DFT results

[LDA] ScSbSe2Te in Cm, no. 8, 2D form, 3 ML (remark: doubtful): WF = 4.80 eV
[HISS] SrMg2InSn(100) surface in I4mm, no. 107, 9.3 Å thick film (remark: doubtful: it includes the strain energy of another functional's geometry): surface energy = 0.82 J/m²
[HSE06] Rb2TeO2F4, (110)-oriented slab, ~10 Å thick ({10-10} of the parent hexagonal lattice): calculated smallest direct gap = 5.024 eV
[HISS] Co4ZnGa3 in P4/mmm, (110) surface, 8.0 Å film: net magnetization = 0.80 μB per atom
[r2SCAN] PtNiSb4 in P2/m, (110) surface, 6.3 Å film: surface energy = 0.67 J/m²
[r2SCAN] zinc-blende ZnSe, Si dopant on a Se site (Si(Se)), substituted fraction x = 1/16: substitutional energy = 4.50 eV
[PBEsol] BaSrGa4O8 in Imm2, neutral O vacancy (site 1 of 3), 28-atom cell, from the pure elements: formation enthalpy = 3.93 eV
[HSE06] SrZnO2(10-10) surface in P3_121, no. 152, 11.4 Å thick film: mean NN distance = 2.026 Å, film thickness (nucleus to nucleus) = 10.42 Å, min. internuclear distance = 1.831 Å
[r2SCAN] SrCa5S6 in C2/m, Bi substituting for S (site 1 of 2), 1 in 18: calculated width of the largest electronic gap close to E_F = 1.173 eV, calculated HOMO-LUMO gap = 0.172 eV
[TASK] RbPS3 in Immm, (110) surface, 10.7 Å film: electron affinity = 2.56 eV
[rMS-RPBEl] Cs4HF2Br in Pmmm, no. 47 (remark: doubtful): effective mass of electrons = 0.61 m₀
[r2SCAN] RbKAg2Cl6 in P-1: incompressibility = 15 GPa
[DD-PBE0] ordered RbGaSe1.5S0.5 in P1, no. 1: calculated VBM–CBM gap = 4.08 eV
[HSE06] ZrIr2Si in Cmcm, (001) surface, 10.3 Å film: DOS within ~0.2 eV of E_F = 0.447 states/eV per atom
[r2SCAN] Pd5Sn in Cmme: DOS within ~0.4 eV of E_F = 0.737 states/eV per atom
[WC] NaPS3 in P2_1/m, no. 11, Cl dopant on a S site (Cl(S)) (site 1 of 5), substituted fraction x = 1/24 (remark: doubtful): calculated width of the largest electronic gap close to E_F = 0.857 eV
[HSE06] ordered BeZn2Se0.5Te2.5 in Cm, no. 8: calculated width of the largest electronic gap close to E_F = 2.279 eV, calculated HOMO-LUMO gap = 2.279 eV
[LDA] SrMgSn(100) surface in Pnma, no. 62, 12.1 Å thick film (remark: doubtful): WF = 4.32 eV
[PBEsol] TiSiO4 in P6_3mc, no. 186 (remark: doubtful): reciprocal of the direction-averaged inverse hole effective mass = 1.781 m₀
[PBEsol] Hf6PtSe2 in P-62m, no. 189: lowest zone-center optical phonon frequency (negative if imaginary) = 62.97 cm⁻¹
[PBEsol] MnPt8 in I4/mmm, no. 139, neutral missing Pt atom (V(Pt)) (next to 2 Mn and 10 Pt), supercell of 27 atoms: average displacement of first-nearest-neighbor atoms away from the defect site = -0.059 Å, largest displacement of a host atom = 0.080 Å
[HSE06] Ca2PtAu(010) surface in Amm2, no. 38, 3.9 Å thick film: calculated VBM–CBM gap = 0.00 eV
[MACE-MPA-0+D3(BJ) (machine-learned potential)] MgZn2Te3 in I-4m2, no. 119: volume per atom = 30.1 A^3/atom
[HSE06] Nb3Br8, neutral Nb vacancy in a sheet, 33-atom cell (remark: doubtful: the average over energy may be far from the value at the Fermi level itself, and can even change the other way): DOS within ~0.4 eV of E_F = 0.176 states/eV per atom